DFT results

At the DFT-r2SCAN level, VPd2Pt3 [P21/m] shows a partial DOS of V 3d states at EF per eV and V atom of 1.47, a partial DOS of Pd 4d states at EF per eV and Pd atom of 0.60 and a partial DOS of Pt 5d states at EF per eV and Pt atom of 0.73.
At the DFT-r2SCAN level, ordered Mg0.5Zn0.5ZrRh2 [R-3m] shows a DOS at the Fermi level of 0.21 per eV per atom.